Calculated properties

Calculations on Cd2Zn2S3Se in Amm2, No. 38 with r²SCAN yield an a-axis lattice constant of 3.990 Å, a b of 8.035 Å, a cell parameter along the c axis of 11.54 Å, a calculated density of 4.766 g cm⁻³ and a mean distance to the closest neighbouring atom of 2.415 Å.